Calculated properties

## InN4ScY2 in I-4m2, no. 119
r2SCAN results
bulk modulus B0: 179 GPa

## AuCuIn8 in C222, no. 21
PBE results
density of states within about 0.2 eV of the Fermi energy: 0.393 states/eV per atom